DFT results

a regular Si-Si bond with added S near the interface of SiO2 on Si(001) (0.2 Å into the amorphous SiO2 from interface 2) was studied in r2SCAN (remark: one site in one model; one charge is only metastable; includes a wider rearrangement of the stack; the same calculation in HSE06 missed its lab check), where its defect level (+2/+1) above EV of silicon equals -0.18 eV, its defect level (+2/0) above EV of silicon equals -0.51 eV and its defect level (+1/0) above EV of silicon equals -0.84 eV.
interstitial C near the interface of HfO2/SiO2 on Si(001) (model 2) (0.1 Å into the amorphous SiO2 from interface 3, the second interface of SiO2 with HfO2, bonded to 2 O + 1 Si at charge +2, bonded to 1 Hf + 1 O + 1 Si at charge -1) was studied in HSE06 (remark: one site in one model; a metastable level; includes a wider rearrangement of the stack; not converged with the cell's size; this method missed its lab check), where its defect level (+1/0) above EV of silicon equals 0.54 eV, its (+1/0) charge transition level below the CBM of Si equals 0.58 eV, its trap energy ET − EV for the +1/0 transition, with respect to the a-HfO2 valence band equals 3.29 eV, its thermodynamic transition level (+1/0), energy below the conduction band minimum of amorphous HfO2 equals 2.27 eV, its trap energy ET − EV for the +1/0 transition, with respect to the a-SiO2 valence band equals 4.13 eV and its thermodynamic transition level (+1/0), energy below the conduction band minimum of amorphous SiO2 equals 3.34 eV.